First-principles data

RPBE run on a single W adatom at a close-packed step of Al(100) (remark: the same calculation in r2SCAN+rVV10 missed its lab check on metal adatoms; a lower site may have been missed; the adatom is metastable, as it's lower once it enters or rearranges the surface) finished: energy change on adsorbing a free atom at the step's foot (negative if bound) = -4.997 eV
DD-RSH-CAM run on hafnon (HfSiO4), arsenic interstitial (remark: a lower state may be missing; the carriers may be the host's own; a charge may not be stable; this method missed its lab check) finished: (-3/-5) thermodynamic transition level above the valence band edge = 8.44 eV, (-3/-5) thermodynamic transition level below the conduction band edge = 0.45 eV
rev-vdW-DF2//r2SCAN+rVV10 run on 4H-polytype SiC(000-1) with a single H on each top C atom, after it has adsorbed 1.0 O per nm², surface unit cell of 0.98 nm² (remark: a rebuilt layer, which a real surface needn't reach; on the hexagonally stacked one of this polytype's two terraces; r2SCAN+rVV10 missed its lab check on level shifts) finished: surface-modification-induced change in vacuum level relative to the electrostatic potential at the slab center = 0.39 eV
HSE06 on r2SCAN geometries run on amorphous InZnO_x (In/Zn = 1/2), O atom (bonded to 4 Zn; 2.92 Å from the defect) at an O vacancy holding one H (charge -1; as H on metal; the missing O was bonded to 3 In and 2 Zn; nearest metals In at 1.8 Å, Zn at 2.1 Å, In at 2.3 Å, In at 2.8 Å and Zn at 2.9 Å) (remark: such values missed their lab check; a learned potential made the glass; it may ionize in a larger cell; metals trap two of the electrons, and in HSE06 such forms are almost never as stable as charge +1) finished: NQCC C_Q for ¹⁷O = 3.00 MHz
LAK with a full core hole on r2SCAN geometries run on amorphous InZnO_x (In/Zn = 5/1), O atom (neighbours In at 2.10 Å (which has 5 O), In at 2.17 Å (6 O), In at 2.24 Å (6 O), In at 2.26 Å (6 O)), defect-free, melt-quenched sample 4, broadened by 1 eV, energy scale aligned to the experimental peak of ZnO (remark: such values missed their lab check; a learned potential made the glass) finished: leading-edge position of the O K-edge XAS at σ_abs = 0.25 Mb = 531.42 eV, intensity-weighted mean energy of the O K-edge absorption (528–548 eV) = 538.20 eV, O K-edge NEXAFS peak position (1st of 4) = 533.4 eV, O K-edge XAS peak position (peak 2 of 4) = 535.8 eV, O K-edge absorption peak energy (3rd of 4 peaks) = 538.7 eV, O K-edge XANES peak energy (peak 4 of 4) = 541.5 eV
rev-vdW-DF2 on r2SCAN+rVV10 geometries run on amorphous As2Se3, reaction Se-Se + H2O → Se-OH + H-Se of one molecule with one Se-Se bond, lowest found in a search over such bonds (remark: the same calculation in r2SCAN+rVV10 missed its lab check on reaction energies; a learned potential made the glass) finished: ΔE_rxn (vs. free molecule + empty glass, negative = favourable) = 0.87 eV
hybrid DFT (HSE06) run on carbon substituting for oxygen together with added hydrogen near the amorphous Al2O3/amorphous InGaZn4O7 interface, in the amorphous Al2O3, 0.3 Å away from interface 1 (remark: one site in one model; includes a wider rearrangement of the stack; its depth differs with its charge; the passivant doesn't stay bonded at the defect; a nearby site is lower; a lower state of another sort isn't counted; an unsure charge correction; not checked against measurements) finished: binding energy of H relative to interstitial H at 6.9 Å into the amorphous InGaZn4O7, positive for bound, E_F at the a-InGaZn4O7 VBM = -0.55 eV, E_b(H) referenced to H interstitial 6.9 Å inside a-InGaZn4O7, bound > 0, E_F = midgap of a-InGaZn4O7 = -0.55 eV
r2SCAN+rVV10//rev-vdW-DF2 run on reaction Pt(CH3)2(cod)(g) + CH3CH(CH3)OH(g) → Pt(s) + CH3C(CH3)O(g) + 5 C2H2(g) + 5 H2(g), cod: 1,5-cyclooctadiene (remark: this method missed its lab check, putting depositions too far uphill) finished: reaction energy (electronic) = 14.37 eV, reaction free energy ΔG(T = 200 °C, p_i = 1 bar for each gas) = 6.41 eV, reaction free energy ΔG(T = 300 °C, p_i = 1 bar for each gas) = 5.06 eV, reaction free energy ΔG(T = 400 °C, p_i = 1 bar for each gas) = 3.70 eV